Relaxed structures from a DFT study of CH2CH2OH adsorbed on Mo(110) precovered with 5.3 I per nm²

They can include metastable forms and reference structures, such as a clean host or a free molecule. Learned potentials proposed many of the starting structures, and made any amorphous part.

A slab (C2H5I6Mo64O), relaxed in rev-vdW-DF2 with the first 32 atoms held:
78
Lattice="10.9074 0 0 -3.6358 10.2836 0 0 0 22.5" pbc="T T F"
Mo 0 0 6
Mo 2.727 0 6
Mo 5.454 0 6
Mo 8.181 0 6
Mo -0.909 2.571 6
Mo 1.818 2.571 6
Mo 4.545 2.571 6
Mo 7.272 2.571 6
Mo -1.818 5.142 6
Mo 0.909 5.142 6
Mo 3.636 5.142 6
Mo 6.363 5.142 6
Mo -2.727 7.713 6
Mo 0 7.713 6
Mo 2.727 7.713 6
Mo 5.454 7.713 6
Mo 0.909 1.285 8.226
Mo 3.636 1.285 8.226
Mo 6.363 1.285 8.226
Mo 9.089 1.285 8.226
Mo 0 3.856 8.226
Mo 2.727 3.856 8.226
Mo 5.454 3.856 8.226
Mo 8.181 3.856 8.226
Mo -0.909 6.427 8.226
Mo 1.818 6.427 8.226
Mo 4.545 6.427 8.226
Mo 7.272 6.427 8.226
Mo -1.818 8.998 8.226
Mo 0.909 8.998 8.226
Mo 3.636 8.998 8.226
Mo 6.363 8.998 8.226
Mo 2.706 0.002 10.442
Mo 1.81 2.581 10.445
Mo 4.543 2.569 10.446
Mo 2.728 7.717 10.445
Mo 4.564 10.274 10.423
Mo 5.453 0.003 10.461
Mo -0.909 2.57 10.455
Mo 7.255 2.578 10.467
Mo 0.923 5.129 10.458
Mo 3.64 5.144 10.475
Mo 9.086 5.14 10.464
Mo 6.351 5.152 10.463
Mo -2.723 7.71 10.495
Mo -0.009 7.72 10.479
Mo 5.469 7.714 10.463
Mo -3.618 10.268 10.48
Mo 6.426 1.248 12.568
Mo 0.915 1.259 12.604
Mo 3.649 1.317 12.598
Mo 9.097 1.31 12.609
Mo 2.745 3.826 12.559
Mo 8.128 3.891 12.586
Mo -0.85 6.378 12.552
Mo 4.511 6.467 12.569
Mo 0.829 9.04 12.575
Mo 3.629 8.986 12.612
Mo 6.332 9.04 12.644
Mo -0.012 3.824 12.713
Mo 5.461 3.859 12.745
Mo 1.827 6.447 12.738
Mo 7.296 6.429 12.72
Mo -1.837 9.078 12.847
H 1.164 1.27 14.633
C 1.223 0.129 14.684
O 6.314 9.249 14.881
I 5.069 1.925 14.956
I 9.069 2.871 15.008
I 1.653 4.565 14.99
I 5.574 5.716 14.997
I -1.758 7.106 15.017
I 2.192 8.374 14.964
H 2.194 0.001 15.194
H 5.43 9.549 15.177
C 7.377 9.968 15.607
H 10.531 0.532 16.118
H -3.154 9.266 16.366

A slab (C2H5I6Mo64O), relaxed in rev-vdW-DF2 with the first 32 atoms held:
78
Lattice="10.9074 0 0 -3.6358 10.2836 0 0 0 22.5" pbc="T T F"
Mo 0 0 6
Mo 2.727 0 6
Mo 5.454 0 6
Mo 8.181 0 6
Mo -0.909 2.571 6
Mo 1.818 2.571 6
Mo 4.545 2.571 6
Mo 7.272 2.571 6
Mo -1.818 5.142 6
Mo 0.909 5.142 6
Mo 3.636 5.142 6
Mo 6.363 5.142 6
Mo -2.727 7.713 6
Mo 0 7.713 6
Mo 2.727 7.713 6
Mo 5.454 7.713 6
Mo 0.909 1.285 8.226
Mo 3.636 1.285 8.226
Mo 6.363 1.285 8.226
Mo 9.089 1.285 8.226
Mo 0 3.856 8.226
Mo 2.727 3.856 8.226
Mo 5.454 3.856 8.226
Mo 8.181 3.856 8.226
Mo -0.909 6.427 8.226
Mo 1.818 6.427 8.226
Mo 4.545 6.427 8.226
Mo 7.272 6.427 8.226
Mo -1.818 8.998 8.226
Mo 0.909 8.998 8.226
Mo 3.636 8.998 8.226
Mo 6.363 8.998 8.226
Mo 2.711 0 10.441
Mo 5.447 0.019 10.439
Mo 3.641 5.129 10.431
Mo 6.374 5.137 10.448
Mo 0 7.712 10.448
Mo 5.452 7.716 10.443
Mo 8.171 0.001 10.48
Mo -0.908 2.572 10.466
Mo 1.817 2.578 10.475
Mo 4.554 2.568 10.478
Mo 7.283 2.559 10.475
Mo 0.916 5.145 10.48
Mo 9.078 5.145 10.466
Mo 2.722 7.716 10.46
Mo 8.178 7.71 10.473
Mo -3.623 10.281 10.463
Mo 3.636 1.274 12.572
Mo 9.133 1.254 12.556
Mo -0.037 3.89 12.565
Mo 5.464 3.853 12.562
Mo 1.883 6.375 12.583
Mo 7.23 6.444 12.566
Mo 4.559 6.466 12.585
Mo -1.785 8.979 12.56
Mo 0.888 8.962 12.606
Mo 3.56 9.065 12.583
Mo 0.922 1.298 12.718
Mo 8.161 3.828 12.727
Mo 2.741 3.87 12.739
Mo -0.913 6.422 12.741
Mo 6.352 8.992 12.738
Mo 6.271 1.283 12.847
H 3.698 0.992 14.626
O 4.427 3.828 14.568
C 4.754 1.422 14.66
I 8.133 1.802 15.046
I 1.053 3.339 15.048
I 8.252 5.663 15.013
I 0.772 7.424 14.965
I 4.662 7.982 14.963
I -2.835 9.756 14.998
H 4.372 4.683 15.051
H 5.272 0.639 15.239
C 4.684 2.684 15.484
H 5.636 2.895 15.994
H 3.856 2.692 16.212

A slab (C2H5I6Mo64O), relaxed in rev-vdW-DF2 with the first 32 atoms held:
78
Lattice="10.9074 0 0 -3.6358 10.2836 0 0 0 22.5" pbc="T T F"
Mo 0 0 6
Mo 2.727 0 6
Mo 5.454 0 6
Mo 8.181 0 6
Mo -0.909 2.571 6
Mo 1.818 2.571 6
Mo 4.545 2.571 6
Mo 7.272 2.571 6
Mo -1.818 5.142 6
Mo 0.909 5.142 6
Mo 3.636 5.142 6
Mo 6.363 5.142 6
Mo -2.727 7.713 6
Mo 0 7.713 6
Mo 2.727 7.713 6
Mo 5.454 7.713 6
Mo 0.909 1.285 8.226
Mo 3.636 1.285 8.226
Mo 6.363 1.285 8.226
Mo 9.089 1.285 8.226
Mo 0 3.856 8.226
Mo 2.727 3.856 8.226
Mo 5.454 3.856 8.226
Mo 8.181 3.856 8.226
Mo -0.909 6.427 8.226
Mo 1.818 6.427 8.226
Mo 4.545 6.427 8.226
Mo 7.272 6.427 8.226
Mo -1.818 8.998 8.226
Mo 0.909 8.998 8.226
Mo 3.636 8.998 8.226
Mo 6.363 8.998 8.226
Mo 0.005 0.009 10.437
Mo 4.534 2.579 10.447
Mo 9.09 5.133 10.438
Mo 0.921 5.152 10.445
Mo 5.462 7.716 10.448
Mo 4.542 10.273 10.43
Mo 5.47 0 10.463
Mo 1.818 2.567 10.484
Mo 7.271 2.584 10.478
Mo 9.996 2.572 10.451
Mo 3.634 5.15 10.468
Mo 6.366 5.138 10.479
Mo -0.017 7.719 10.452
Mo 2.718 7.723 10.473
Mo 8.18 7.703 10.467
Mo -0.912 10.27 10.488
Mo 9.127 1.24 12.541
Mo -0.051 3.874 12.54
Mo 3.697 1.276 12.553
Mo 5.414 3.86 12.601
Mo 7.33 6.375 12.574
Mo 1.741 6.488 12.558
Mo -1.817 9.039 12.601
Mo 3.668 8.981 12.564
Mo 6.352 9.023 12.627
Mo 0.928 1.324 12.739
Mo 6.335 1.258 12.652
Mo 8.139 3.822 12.75
Mo 2.738 3.862 12.727
Mo -0.908 6.384 12.658
Mo 4.556 6.448 12.703
Mo 0.834 8.983 12.83
C -0.652 8.832 14.671
H -1.75 9.147 14.673
O -0.986 6.444 14.849
I 9.975 2.538 14.895
I 2.713 2.002 15.014
I 2.859 5.772 14.971
I 6.355 7.514 14.981
I 2.686 9.82 15.012
I 6.445 3.593 15.147
H -0.213 9.678 15.219
H -0.84 5.616 15.344
C -0.539 7.628 15.575
H 0.505 7.478 15.895
H -1.187 7.713 16.468

A slab (C2H5I6Mo64O), relaxed in rev-vdW-DF2 with the first 32 atoms held:
78
Lattice="10.9074 0 0 -3.6358 10.2836 0 0 0 22.5" pbc="T T F"
Mo 0 0 6
Mo 2.727 0 6
Mo 5.454 0 6
Mo 8.181 0 6
Mo -0.909 2.571 6
Mo 1.818 2.571 6
Mo 4.545 2.571 6
Mo 7.272 2.571 6
Mo -1.818 5.142 6
Mo 0.909 5.142 6
Mo 3.636 5.142 6
Mo 6.363 5.142 6
Mo -2.727 7.713 6
Mo 0 7.713 6
Mo 2.727 7.713 6
Mo 5.454 7.713 6
Mo 0.909 1.285 8.226
Mo 3.636 1.285 8.226
Mo 6.363 1.285 8.226
Mo 9.089 1.285 8.226
Mo 0 3.856 8.226
Mo 2.727 3.856 8.226
Mo 5.454 3.856 8.226
Mo 8.181 3.856 8.226
Mo -0.909 6.427 8.226
Mo 1.818 6.427 8.226
Mo 4.545 6.427 8.226
Mo 7.272 6.427 8.226
Mo -1.818 8.998 8.226
Mo 0.909 8.998 8.226
Mo 3.636 8.998 8.226
Mo 6.363 8.998 8.226
Mo 5.451 -0.001 10.426
Mo 10.903 -0.001 10.447
Mo 1.821 2.594 10.439
Mo 6.375 5.139 10.441
Mo 5.437 7.701 10.412
Mo 8.18 0.013 10.459
Mo 4.55 2.562 10.468
Mo 7.283 2.566 10.477
Mo 9.977 2.556 10.451
Mo -1.799 5.129 10.505
Mo 3.631 5.149 10.453
Mo 0.896 5.161 10.473
Mo -2.707 7.703 10.464
Mo -0.002 7.708 10.481
Mo 2.72 7.721 10.454
Mo -0.909 10.273 10.469
Mo 6.389 8.981 12.539
Mo 0.899 1.313 12.551
Mo 6.397 1.262 12.605
Mo 2.676 3.894 12.598
Mo 5.412 3.869 12.602
Mo 4.581 6.401 12.609
Mo 7.189 6.487 12.579
Mo 3.594 8.993 12.604
Mo 0.941 9.052 12.586
Mo 3.66 1.325 12.65
Mo 9.104 1.274 12.717
Mo 0.046 3.813 12.72
Mo 8.189 3.82 12.676
Mo -0.892 6.414 12.718
Mo 1.81 6.408 12.662
Mo -1.773 9.027 12.684
O 0.556 6.328 14.547
I 10.828 0.014 14.873
I 7.601 1.978 15.031
I 3.942 3.193 14.975
C 0.242 3.904 14.959
I 8.169 5.876 15.027
H 0.52 7.202 15.03
I 3.793 7.535 15.044
I -0.015 9.52 15.174
H 0.947 3.112 15.251
H -0.757 3.607 15.315
C 0.671 5.204 15.558
H 1.729 5.213 15.856
H 0.044 5.545 16.398

A slab (C2H5I6Mo64O), relaxed in rev-vdW-DF2 with the first 32 atoms held:
78
Lattice="10.9074 0 0 -3.6358 10.2836 0 0 0 22.5" pbc="T T F"
Mo 0 0 6
Mo 2.727 0 6
Mo 5.454 0 6
Mo 8.181 0 6
Mo -0.909 2.571 6
Mo 1.818 2.571 6
Mo 4.545 2.571 6
Mo 7.272 2.571 6
Mo -1.818 5.142 6
Mo 0.909 5.142 6
Mo 3.636 5.142 6
Mo 6.363 5.142 6
Mo -2.727 7.713 6
Mo 0 7.713 6
Mo 2.727 7.713 6
Mo 5.454 7.713 6
Mo 0.909 1.285 8.226
Mo 3.636 1.285 8.226
Mo 6.363 1.285 8.226
Mo 9.089 1.285 8.226
Mo 0 3.856 8.226
Mo 2.727 3.856 8.226
Mo 5.454 3.856 8.226
Mo 8.181 3.856 8.226
Mo -0.909 6.427 8.226
Mo 1.818 6.427 8.226
Mo 4.545 6.427 8.226
Mo 7.272 6.427 8.226
Mo -1.818 8.998 8.226
Mo 0.909 8.998 8.226
Mo 3.636 8.998 8.226
Mo 6.363 8.998 8.226
Mo 8.175 0.005 10.443
Mo 7.253 2.577 10.446
Mo 0.893 5.139 10.432
Mo 6.372 5.137 10.437
Mo 0 7.728 10.441
Mo 7.276 10.261 10.437
Mo 5.452 0.014 10.487
Mo -0.898 2.58 10.461
Mo 1.816 2.574 10.478
Mo 4.539 2.578 10.451
Mo -1.809 5.136 10.465
Mo 3.655 5.144 10.463
Mo -2.722 7.707 10.482
Mo 2.728 7.706 10.456
Mo 5.447 7.713 10.478
Mo -0.9 10.282 10.477
Mo 0.885 1.24 12.561
Mo 9.047 1.246 12.574
Mo 6.284 1.339 12.601
Mo 2.678 3.862 12.556
Mo 8.201 3.9 12.589
Mo -0.832 6.372 12.584
Mo 1.786 6.418 12.621
Mo 4.622 6.386 12.602
Mo 7.278 6.479 12.64
Mo 0.913 8.989 12.566
Mo 6.323 9.044 12.595
Mo 5.539 3.885 12.685
Mo -1.819 8.994 12.726
Mo 3.637 8.984 12.732
Mo 3.629 1.31 12.761
Mo 0.027 3.729 12.8
O 2.954 2.837 14.52
H 0.695 1.159 14.577
C 0.606 2.301 14.627
I 7.65 0.596 14.944
I 3.193 7.115 14.94
H 3.778 3.14 15.025
I -1.369 5.008 14.964
I 7.321 8.161 15.016
I -0.038 9.786 15.041
H -0.3 2.392 15.243
C 1.796 2.765 15.426
I 5.752 4.116 15.471
H 1.644 3.776 15.838
H 2.083 2.072 16.238
